First-principles data

Hf2ZrNbO8 in Pmm2 / DFT (PBEsol) / lattice constant a 3.556 Å / lattice constant b 3.556 Å / lattice constant c 10.19 Å / density 8.622 g/cm³ / mean distance to the nearest neighbour 2.057 Å